Calculated properties

Within PBE, Ga2Al5As7 [C2] is found to have a hole mass (harmonic mean over directions) of 0.196 m_e.
monoclinic BaCaTi2O6 [Pm] (at 12 GPa) was studied in PBEsol, where its hole mass (harmonic mean over directions) equals 1.108 m_e.
8H-zinc sulfide [P63mc] (under biaxial strain of +1.6% in the (0001) plane, other dimensions fixed) was studied in r2SCAN, where its hole mass (harmonic mean over directions) equals 0.438 m_e, its energy relative to the unstrained cell equals 5.476 meV/atom and its mean in-plane stress, positive in tension equals 2.940 GPa. In experiments on unstrained ZnS (phase not stated), the hole mass is 0.58 m_e.
Within PBEsol, Hf2ZrTiO8 [I-42m] (-2% uniaxial strain along [110]) is found to have a hole mass (harmonic mean over directions) of 1.588 m_e, an energy relative to the unstrained cell of -0.344 meV/atom and a uniaxial stress, positive in tension of -0.044 GPa.